Computed values

[LAK with a full core hole on r²SCAN geometries] amorphous phase of In-Ga-Zn-O with 3:1:1 cation stoichiometry, O atom (neighbours In at 2.08 Å (which has 6 O), In at 2.17 Å (5 O), In at 2.18 Å (4 O); 2.82 Å from the defect) at an O vacancy (charge 0; the missing O was bonded to 3 In; nearest metals In at 1.9 Å, In at 1.9 Å, In at 2.0 Å, Ga at 3.5 Å and In at 3.8 Å), broadening = 1 eV, energy calibrated to expt. ZnO peak (remark: such values missed their lab check; a learned potential made the glass): oxygen K-edge XAS onset (0.25 Mb cross-section threshold) = 530.08 eV, intensity-weighted mean energy of the O K-edge absorption (528–548 eV) = 538.23 eV, X-ray absorption peak energy Ep (O K edge, 1st of 4 peaks) = 532.3 eV, O K-edge NEXAFS peak energy (2nd peak out of 4) = 538.2 eV, oxygen K-edge NEXAFS peak position (3rd peak out of 4) = 542.1 eV, O K-edge XAS peak position (4th of 4 peaks) = 545.0 eV